Computed values

W (110), bare, MoOCl4 adsorbed on a full inhibitor layer of pyridine (bound by pyridine → C5H4N* + ½ H2; 4.7 per nm²), 1.48 nm² cell, gas at 10 Pa | transition-state theory on optB88-vdW//r²SCAN+rVV10 (remark: not checked against measurements; each molecule is taken to wait as the bound ion; the adsorbed precursor is ionized, so this holds only at about one per cell; with estimated vibrations) | base-10 logarithm of the equilibrium fractional coverage of the intact adsorbate at 400 °C, without reactions: 0.0
amorphous Si3N4 with 4.3 NH2 and 4.3 NH per nm², tetrakis(tert-butoxo)hafnium adsorbed on a full inhibitor layer of acetylacetone (enol) (bound by Hacac + NH2* → C5H7O2* + NH3; 3.4 per nm²), 1.16 nm² cell, gas at 10 Pa | transition-state theory on ωB97M-V//r²SCAN+rVV10 (remark: not checked against measurements; crowded by its periodic images; one patch of a glass that a learned potential made; the slab has a lower form; with estimated vibrations) | base-10 logarithm of the equilibrium fractional coverage of the intact adsorbate at 250 °C, without reactions: -6.7
amorphous Al2O3 with 7.2 OH per nm², acetic acid adsorbed, 1.11 nm² cell, gas at 10 Pa | transition-state theory on ωB97M-V//r²SCAN+rVV10 (remark: not checked against measurements; includes a surface proton's move; one patch of a glass that a learned potential made; the slab has a lower form) | base-10 logarithm of the equilibrium fractional coverage of the intact adsorbate at 250 °C, without reactions: -0.9
methylated amorphous SiO2 as a model for SiOCH, with 2.8 Si–CH3 nm⁻² and 1.4 OH nm⁻², methoxo(methyl)bis(methylcyclopentadienyl)hafnium adsorbed, 1.45 nm² cell, gas at 10 Pa | transition-state theory on optB88-vdW//r²SCAN+rVV10 (remark: not checked against measurements; one patch of a glass that a learned potential made; the slab may have a lower form) | base-10 logarithm of the equilibrium fractional coverage of the intact adsorbate at 250 °C, without reactions: -4.6
a-HfO2 with a surface OH coverage of 6.7 per nm², tricarbonyl(trimethylenemethane)ruthenium adsorbed on a full inhibitor layer of aniline (bound by aniline + OH* → C6H6N* + H2O; 4.2 per nm²), 1.19 nm² cell, gas at 10 Pa | transition-state theory on ωB97M-V//r²SCAN+rVV10 (remark: not checked against measurements; one patch of a glass that a learned potential made; with estimated vibrations) | base-10 logarithm of the equilibrium fractional coverage of the intact adsorbate at 250 °C, without reactions: -9.4
bare Ru(0001), bis(ethylcyclopentadienyl)ruthenium adsorbed on a full inhibitor layer of 1,3-dimethylimidazol-2-ylidene (bound by IMe → C5H7N2* + ½ H2; 3.8 per nm²), 1.57 nm² cell, gas at 10 Pa | transition-state theory on r²SCAN+rVV10 (remark: not checked against measurements; with estimated vibrations) | base-10 logarithm of the equilibrium fractional coverage of the intact adsorbate at 250 °C, without reactions: -8.0
bare TiN(100) surface, bis(ethylcyclopentadienyl)ruthenium adsorbed on a full inhibitor layer of dichlorodimethylsilane (bound by SiMe2Cl2 → SiC2H6Cl* + Cl*; 1.7 per nm²), 1.78 nm² cell, gas at 10 Pa | transition-state theory on optB88-vdW//r²SCAN+rVV10 (remark: not checked against measurements; with estimated vibrations) | base-10 logarithm of the equilibrium fractional coverage of the intact adsorbate at 250 °C, without reactions: -4.0
Cu (111), bare, tetrakis(dimethylamido)hafnium adsorbed on a full inhibitor layer of 3-hexyne (bound by hexyne → C6H9* + ½ H2; 2.7 per nm²), 1.48 nm² cell, gas at 10 Pa | transition-state theory on rev-vdW-DF2//r²SCAN+rVV10 (remark: not checked against measurements; with estimated vibrations) | base-10 logarithm of the equilibrium fractional coverage of the intact adsorbate at 250 °C, without reactions: -10.7
Mo (110), bare, MoO2Cl2 adsorbed on a full inhibitor layer of chlorotrimethylsilane (bound by SiMe3Cl → SiC3H9* + Cl*; 2.0 per nm²), less one molecule per cell,, 1.54 nm² cell, gas at 10 Pa | transition-state theory on rev-vdW-DF2//r²SCAN+rVV10 (remark: not checked against measurements; with estimated vibrations) | base-10 logarithm of the equilibrium fractional coverage of the intact adsorbate at 400 °C, without reactions: 0.0